When NaBrCl$_{2}$ (space group P6$_{3}$/mmc) is calculated with PBEsol+D4, the elastic constant C44 is -0.28 GPa. We ran PET-OMAD-S (machine-learned potential) on LuKO$_{2}$ (space group P6$_{3}$/mmc) and found that its elastic constant C44 is 51.08 GPa, its Poisson's ratio (Hill average) is 0.186, its longitudinal speed of sound in a polycrystal is 4.274 km/s, its transverse speed of sound in a polycrystal is 2.655 km/s and its elastic Debye temperature is 355.3 K. We ran rVV10 on Ge$_{3}$SeS$_{5}$ (space group P3m1) and found that its elastic constant C44 is 8.85 GPa and its Poisson's ratio (Hill average) is 0.288. When HgPAs (space group R3m) is calculated with PBEsol, the elastic constant C44 is 3.59 GPa and the Poisson's ratio (Hill average) is 0.289.